As<sub>2</sub>OS<sub>2</sub> [C2/m, no. 12]
functional: SOGGA
hole effective mass (harmonic mean over directions): 0.916 m₀

MgCd<sub>4</sub>Se<sub>5</sub> [I-4, no. 82]
functional: DFT (PBEsol)
hole effective mass (harmonic mean over directions): 0.223 m₀
isotropic shear modulus μ (Hill approximation): 15.24 GPa
Young's modulus E in the Hill approximation: 41.57 GPa
c<sub>11</sub>: 67.35 GPa
c<sub>12</sub>: 40.29 GPa

Mg4SiGeO8 [Pmc21]
functional: DFT (r2SCAN)
hole effective mass (harmonic mean over directions): 2.181 m₀
Mg<sub>2</sub>SiO<sub>4</sub>–Mg<sub>2</sub>GeO<sub>4</sub> mixing energy (Pnma endmembers as reference): 3.654 meV per atom

SrAgAuSiTe<sub>3</sub>Se [P1, no. 1]
functional: SG4
hole effective mass (harmonic mean over directions): 0.272 m₀

SnZrO<sub>3</sub> [R-3, no. 148], sheet, thickness of 3 layers
functional: rVV10
hole effective mass (harmonic mean over directions): 0.635 m₀

Sr<sub>4</sub>Bi<sub>2</sub>O [I4/mmm, no. 139]
functional: PBEsol+D3(BJ)
hole effective mass (harmonic mean over directions): 0.161 m₀

Mg<sub>3</sub>Hg<sub>2</sub>Se<sub>5</sub> [I-4m2, no. 119]
functional: MS1
hole effective mass (harmonic mean over directions): 0.385 m₀

BeZnS<sub>2</sub> [Cm, no. 8]
functional: DFT (LDA)
hole effective mass (harmonic mean over directions): 0.457 m₀